Computed values

Pd3Zn [Pm-3m], +1.5% biaxial strain in the (001) plane | r2SCAN+rVV10 | calculated E_gap: 0.00 eV
alpha-gallium(III) oxide, (10-10) biaxial strain, ε = -1.2% | HSE | calculated E_gap: 4.77 eV [lab value: unstrained Ga2O3 (α, corundum, R-3c): band gap 5.1 eV]